Computed values

Formula & Method & Maximum thickness-shear electromechanical coupling coefficient k² [%] & max. clamped-film piezoelectric constant e31,f [C/m²] & Highest thin-film figure of merit for energy harvesting (e31,f²/ε) [GPa] \\
\hline
zinc blende ZnTe & PBEsol & 0.2 & 0.08 & 0.1 \\